Calculated properties

Q: What does DFT (PBEsol) give for HfSn3O8 (Pmmm, No. 47)?
A: The volume is 12.3 Å³/atom.

Q: What does DFT (PBEsol) give for Nb2Si3C5 (R3m, No. 160) (under uniaxial strain of +2% in the [0001] direction)?
A: The volume is 11.9 Å³/atom.

Task: estimate the MACE-MPA-0 (machine-learned potential) result for Ti3Cu2Al (Pmmn, No. 59).
Answer: volume 15.1 Å³/atom

Q: What does TPSS give for CdZnAl4O8 (F-43m, No. 216)?
A: The volume is 10.2 Å³/atom.

Task: estimate the DFT (PBE) result for filled skutterudite SmFe4P12.
Answer: volume 13.9 Å³/atom

Q: What does DFT (PBEsol) give for ordered Cd0.8Hg0.2S (P3m1, No. 156)?
A: The volume is 25.0 Å³/atom.

Q: What does PET-MAD-S 1.6+D3(BJ) (machine-learned potential) give for ZrGeSi4N8 (F-43m, No. 216)?
A: The volume is 9.3 Å³/atom.

Q: What does DFT (PBEsol) give for GaAl2B2N5 (Cm, No. 8)?
A: The volume is 8.6 Å³/atom.